Relaxed structures from a DFT study of Ni substituting for Cu at the (211) twin boundary in θ-CuAl2

They can include metastable forms and reference structures, such as a clean host or a free molecule. Learned potentials proposed many of the starting structures, and made any amorphous part.

A slab (Al96Cu47Ni), relaxed in r2SCAN with the first 24 atoms held:
144
Lattice="6.8402 -4.8015 0 1.689 9.603 0 0 0 39.64" pbc="T T F"
Cu 1.571 2.317 17.955
Cu 2.416 7.118 17.955
Al 5.417 0.649 18.338
Al 6.262 5.45 18.338
Al 0.703 0.057 18.611
Al 1.547 4.858 18.611
Al 2.96 -1.743 18.666
Al 3.805 3.059 18.666
Al 6.166 -2.003 18.966
Al 7.01 2.799 18.966
Cu 3.075 0.682 19.226
Cu 3.92 5.484 19.226
Cu 1.445 2.041 20.403
Cu 2.289 6.843 20.403
Al 4.431 -0.789 20.708
Al 5.276 4.013 20.708
Al 5.963 -3.666 20.989
Al 6.808 1.135 20.989
Al 1.511 -0.405 21.178
Al 2.356 4.396 21.178
Al 3.778 1.839 21.382
Al 4.623 6.64 21.382
Cu 6.763 -1.296 21.505
Cu 7.607 3.505 21.505
Cu 6.316 -1.943 6.5
Cu 7.07 2.866 6.508
Al 3.348 1.081 6.866
Al 6.196 0.496 6.983
Al 7.038 5.311 7.019
Al 4.189 5.93 6.958
Al 1.76 3.548 7.091
Al 2.522 8.354 7.07
Al 4.069 -1.541 7.242
Al 4.844 3.254 7.325
Cu 0.919 1.224 7.491
Cu 1.739 6.042 7.46
Cu 2.389 -0.271 8.73
Ni 3.247 4.55 8.711
Al 6.268 -2.081 8.986
Al 7.11 2.712 8.985
Al 4.768 0.554 9.305
Al 5.561 5.351 9.332
Al 2.427 2.242 9.413
Al 3.227 6.952 9.436
Al 0.971 4.867 9.636
Al 0.068 0.074 9.659
Cu 3.913 -1.752 9.853
Cu 4.772 3.036 9.877
Cu 5.386 -3.229 11.074
Cu 6.253 1.559 11.07
Al 3.256 4.558 11.219
Al 2.408 -0.245 11.271
Al 0.897 2.416 11.58
Al 1.74 7.221 11.606
Al 5.388 -0.759 11.691
Al 6.245 4.038 11.701
Al 3.91 1.892 11.996
Al 4.741 6.697 11.998
Cu 0.058 0.094 12.215
Cu 0.903 4.884 12.216
Cu 2.407 3.425 13.371
Cu 3.24 8.224 13.389
Al 5.398 -3.166 13.613
Al 6.251 1.633 13.615
Al 3.892 -0.517 13.931
Al 4.742 4.285 13.928
Al 1.566 1.103 13.997
Al 2.41 5.898 14.001
Al 6.894 -1.032 14.342
Al 7.733 3.772 14.345
Cu 3.906 1.955 14.548
Cu 4.747 6.755 14.553
Cu 5.386 0.508 15.747
Cu 6.232 5.31 15.748
Al 2.401 3.471 15.908
Al 3.247 8.275 15.914
Al 6.881 -3.412 16.19
Al 7.723 1.39 16.193
Al 4.512 -1.816 16.405
Al 5.357 2.987 16.406
Al 3.059 0.782 16.672
Al 3.903 5.58 16.673
Cu 6.894 -0.931 16.893
Cu 7.739 3.872 16.896
Cu 5.307 0.255 22.737
Cu 6.152 5.056 22.738
Al 1.437 2.012 22.946
Al 2.281 6.813 22.946
Al 5.289 -2.232 23.384
Al 2.983 -0.616 23.352
Al 6.133 2.569 23.384
Al 3.827 4.186 23.352
Al 7.615 -0.129 23.689
Al 8.46 4.673 23.689
Cu 3.784 1.711 23.921
Cu 4.628 6.513 23.922
Cu 2.275 3.175 25.08
Cu 3.12 7.976 25.08
Al 5.281 0.172 25.29
Al 6.126 4.974 25.29
Al 6.777 -2.479 25.613
Al 7.622 2.322 25.614
Al 2.281 0.709 25.734
Al 3.126 5.511 25.734
Al 3.785 -1.952 26.025
Al 4.629 2.849 26.025
Cu 7.621 -0.154 26.241
Cu 8.465 4.648 26.241
Cu 5.281 -3.489 27.416
Cu 6.125 1.313 27.416
Al 2.284 3.128 27.644
Al 3.128 7.929 27.644
Al 6.116 -1.158 28.041
Al 3.775 0.472 27.961
Al 6.961 3.643 28.041
Al 4.62 5.274 27.961
Al 0.791 0.983 28.366
Al 1.635 5.784 28.366
Cu 3.779 -2 28.564
Cu 4.624 2.802 28.564
Cu 2.297 -0.525 29.792
Cu 3.142 4.276 29.792
Al 5.293 -3.508 29.981
Al 6.137 1.294 29.98
Al 0.778 3.425 30.211
Al 1.622 8.227 30.211
Al 3.148 1.79 30.334
Al 3.993 6.592 30.335
Al 4.649 -0.864 30.666
Al 5.493 3.938 30.666
Cu 0.773 0.964 30.916
Cu 1.617 5.765 30.916
Cu 6.136 -2.36 32.165
Cu 6.981 2.441 32.164
Al 2.434 -0.302 32.393
Al 3.279 4.5 32.392
Al 6.933 -0.045 32.588
Al 4.589 1.697 32.65
Al 7.778 4.756 32.588
Al 5.433 6.499 32.651
Al 1.742 2.349 32.752
Al 2.586 7.15 32.753
Cu 4.657 -0.751 33.155
Cu 5.501 4.051 33.155

A slab (Al96Cu47Ni), relaxed in r2SCAN with the first 24 atoms held:
144
Lattice="6.8402 -4.8015 0 1.689 9.603 0 0 0 39.64" pbc="T T F"
Cu 1.571 2.317 17.955
Cu 2.416 7.118 17.955
Al 5.417 0.649 18.338
Al 6.262 5.45 18.338
Al 0.703 0.057 18.611
Al 1.547 4.858 18.611
Al 2.96 -1.743 18.666
Al 3.805 3.059 18.666
Al 6.166 -2.003 18.966
Al 7.01 2.799 18.966
Cu 3.075 0.682 19.226
Cu 3.92 5.484 19.226
Cu 1.445 2.041 20.403
Cu 2.289 6.843 20.403
Al 4.431 -0.789 20.708
Al 5.276 4.013 20.708
Al 5.963 -3.666 20.989
Al 6.808 1.135 20.989
Al 1.511 -0.405 21.178
Al 2.356 4.396 21.178
Al 3.778 1.839 21.382
Al 4.623 6.64 21.382
Cu 6.763 -1.296 21.505
Cu 7.607 3.505 21.505
Cu 6.272 -1.975 6.478
Cu 7.116 2.827 6.478
Al 3.359 1.127 6.885
Al 4.204 5.928 6.885
Al 6.203 0.475 6.982
Al 7.048 5.276 6.982
Al 1.706 3.534 7.054
Al 2.55 8.335 7.054
Al 4.051 -1.525 7.246
Al 4.896 3.277 7.245
Cu 0.911 1.219 7.473
Cu 1.756 6.02 7.472
Cu 2.389 -0.259 8.721
Cu 3.234 4.543 8.721
Al 6.266 -2.083 8.969
Al 7.11 2.719 8.968
Al 4.765 0.568 9.301
Al 5.609 5.369 9.301
Al 2.396 2.202 9.425
Al 3.24 7.003 9.425
Al 0.068 0.074 9.654
Al 0.913 4.876 9.654
Cu 3.916 -1.747 9.847
Cu 4.76 3.054 9.847
Cu 5.395 -3.219 11.072
Cu 6.24 1.583 11.072
Al 2.409 -0.238 11.269
Al 3.253 4.564 11.269
Al 0.891 2.425 11.591
Al 1.736 7.227 11.591
Al 5.387 -0.747 11.686
Al 6.231 4.055 11.686
Al 3.903 1.904 11.992
Al 4.747 6.706 11.992
Cu 0.053 0.095 12.217
Cu 0.897 4.896 12.217
Cu 2.397 3.426 13.382
Cu 3.241 8.228 13.382
Al 5.398 -3.161 13.615
Al 6.243 1.64 13.615
Al 3.895 -0.515 13.93
Al 4.739 4.287 13.931
Al 1.565 1.103 13.999
Al 2.41 5.904 13.999
Al 6.888 -1.027 14.344
Al 7.732 3.774 14.344
Cu 3.903 1.956 14.552
Cu 4.747 6.758 14.552
Cu 5.386 0.509 15.749
Cu 6.231 5.311 15.748
Al 2.401 3.474 15.912
Al 3.245 8.275 15.912
Al 6.879 -3.412 16.192
Al 7.723 1.389 16.192
Al 4.513 -1.815 16.406
Al 5.357 2.987 16.405
Al 3.058 0.781 16.673
Al 3.904 5.582 16.673
Cu 6.894 -0.93 16.895
Cu 7.738 3.871 16.895
Cu 5.306 0.256 22.737
Cu 6.15 5.056 22.738
Al 1.436 2.012 22.946
Al 2.281 6.813 22.946
Al 5.287 -2.231 23.382
Al 2.983 -0.615 23.353
Al 6.135 2.569 23.387
Al 3.826 4.186 23.353
Al 7.615 -0.128 23.691
Al 8.459 4.671 23.688
Cu 3.784 1.711 23.924
Cu 4.627 6.513 23.924
Cu 2.276 3.173 25.08
Cu 3.118 7.976 25.079
Al 5.284 0.174 25.292
Al 6.126 4.975 25.292
Al 6.774 -2.478 25.608
Al 7.621 2.32 25.616
Al 2.281 0.707 25.735
Al 3.124 5.511 25.737
Al 3.786 -1.949 26.026
Al 4.632 2.848 26.028
Cu 7.621 -0.158 26.243
Cu 8.466 4.65 26.239
Cu 5.283 -3.486 27.414
Cu 6.128 1.31 27.427
Al 2.29 3.122 27.645
Al 3.123 7.929 27.644
Al 6.115 -1.16 28.04
Al 3.778 0.463 27.953
Al 6.959 3.647 28.026
Al 4.624 5.274 27.967
Al 0.789 0.98 28.372
Al 1.646 5.774 28.352
Cu 3.778 -2.004 28.564
Cu 4.625 2.803 28.563
Cu 2.28 -0.54 29.787
Cu 3.163 4.271 29.807
Al 5.309 -3.485 29.987
Al 6.148 1.313 30.004
Al 0.781 3.423 30.205
Al 1.593 8.212 30.216
Al 3.144 1.769 30.304
Al 4.009 6.595 30.359
Al 4.646 -0.863 30.662
Al 5.525 3.939 30.671
Cu 0.789 0.966 30.935
Cu 1.633 5.753 30.882
Ni 6.961 2.471 32.066
Cu 6.174 -2.337 32.186
Al 2.42 -0.37 32.384
Al 3.303 4.58 32.413
Al 7.751 4.734 32.547
Al 6.943 0.041 32.587
Al 4.655 1.708 32.583
Al 1.818 2.381 32.703
Al 5.44 6.527 32.684
Al 2.437 7.152 32.775
Cu 4.665 -0.732 33.145
Cu 5.506 4.061 33.162

A slab (Al96Cu47Ni), relaxed in r2SCAN with the first 24 atoms held:
144
Lattice="6.8402 -4.8015 0 1.689 9.603 0 0 0 39.64" pbc="T T F"
Cu 1.571 2.317 17.955
Cu 2.416 7.118 17.955
Al 5.417 0.649 18.338
Al 6.262 5.45 18.338
Al 0.703 0.057 18.611
Al 1.547 4.858 18.611
Al 2.96 -1.743 18.666
Al 3.805 3.059 18.666
Al 6.166 -2.003 18.966
Al 7.01 2.799 18.966
Cu 3.075 0.682 19.226
Cu 3.92 5.484 19.226
Cu 1.445 2.041 20.403
Cu 2.289 6.843 20.403
Al 4.431 -0.789 20.708
Al 5.276 4.013 20.708
Al 5.963 -3.666 20.989
Al 6.808 1.135 20.989
Al 1.511 -0.405 21.178
Al 2.356 4.396 21.178
Al 3.778 1.839 21.382
Al 4.623 6.64 21.382
Cu 6.763 -1.296 21.505
Cu 7.607 3.505 21.505
Cu 6.271 -1.975 6.477
Cu 7.116 2.827 6.477
Al 3.359 1.128 6.886
Al 4.204 5.929 6.885
Al 6.203 0.476 6.982
Al 7.047 5.277 6.981
Al 1.705 3.534 7.054
Al 2.549 8.336 7.054
Al 4.051 -1.524 7.245
Al 4.896 3.277 7.245
Cu 0.911 1.219 7.472
Cu 1.756 6.021 7.473
Cu 2.389 -0.259 8.72
Cu 3.234 4.543 8.72
Al 6.265 -2.082 8.968
Al 7.11 2.719 8.968
Al 4.765 0.568 9.301
Al 5.609 5.37 9.3
Al 2.395 2.202 9.425
Al 3.24 7.004 9.425
Al 0.068 0.074 9.654
Al 0.913 4.876 9.654
Cu 3.915 -1.747 9.847
Cu 4.76 3.054 9.847
Cu 5.395 -3.219 11.071
Cu 6.24 1.583 11.071
Al 2.408 -0.238 11.269
Al 3.253 4.564 11.269
Al 0.891 2.425 11.591
Al 1.736 7.227 11.591
Al 5.386 -0.747 11.686
Al 6.231 4.055 11.686
Al 3.902 1.904 11.992
Al 4.747 6.706 11.992
Cu 0.052 0.095 12.217
Cu 0.897 4.897 12.217
Cu 2.396 3.426 13.382
Cu 3.241 8.228 13.382
Al 5.398 -3.161 13.615
Al 6.242 1.64 13.615
Al 3.895 -0.515 13.931
Al 4.739 4.287 13.931
Al 1.565 1.103 13.999
Al 2.409 5.904 13.999
Al 6.888 -1.027 14.344
Al 7.732 3.774 14.344
Cu 3.902 1.956 14.552
Cu 4.747 6.757 14.552
Cu 5.386 0.509 15.748
Cu 6.231 5.311 15.748
Al 2.4 3.474 15.912
Al 3.245 8.275 15.912
Al 6.879 -3.412 16.192
Al 7.723 1.389 16.192
Al 4.513 -1.815 16.405
Al 5.357 2.986 16.405
Al 3.059 0.781 16.673
Al 3.903 5.582 16.673
Cu 6.894 -0.93 16.895
Cu 7.739 3.871 16.895
Cu 5.306 0.255 22.738
Cu 6.15 5.056 22.737
Al 1.437 2.013 22.948
Al 2.28 6.813 22.946
Al 5.288 -2.232 23.384
Al 2.983 -0.615 23.354
Al 6.134 2.57 23.385
Al 3.826 4.186 23.353
Al 7.615 -0.129 23.689
Al 8.459 4.673 23.688
Cu 3.785 1.713 23.923
Cu 4.627 6.513 23.922
Cu 2.276 3.176 25.083
Cu 3.119 7.976 25.08
Al 5.281 0.175 25.291
Al 6.126 4.972 25.29
Al 6.777 -2.481 25.609
Al 7.62 2.324 25.614
Al 2.282 0.71 25.735
Al 3.127 5.511 25.736
Al 3.786 -1.952 26.022
Al 4.63 2.849 26.034
Cu 7.619 -0.154 26.241
Cu 8.467 4.648 26.24
Cu 5.283 -3.49 27.414
Cu 6.127 1.312 27.422
Al 2.287 3.126 27.646
Al 3.127 7.929 27.645
Al 6.112 -1.158 28.039
Al 3.773 0.475 27.963
Al 6.958 3.643 28.042
Al 4.626 5.265 27.96
Al 0.794 0.984 28.368
Al 1.64 5.78 28.364
Cu 3.776 -1.997 28.554
Cu 4.632 2.799 28.585
Cu 2.298 -0.525 29.794
Cu 3.139 4.27 29.783
Al 5.29 -3.511 29.966
Al 6.153 1.287 29.985
Al 0.779 3.417 30.204
Al 1.628 8.216 30.202
Al 3.15 1.784 30.343
Al 4 6.587 30.32
Al 4.646 -0.87 30.663
Al 5.487 3.938 30.715
Cu 0.761 0.949 30.927
Cu 1.638 5.754 30.921
Cu 6.125 -2.356 32.151
Cu 7.013 2.417 32.171
Al 2.453 -0.268 32.398
Al 3.305 4.486 32.413
Al 6.959 -0.054 32.598
Al 7.721 4.752 32.582
Al 4.608 1.758 32.686
Al 1.723 2.358 32.749
Al 5.437 6.447 32.657
Al 2.612 7.169 32.734
Cu 4.669 -0.729 33.145
Ni 5.496 4.053 33.057
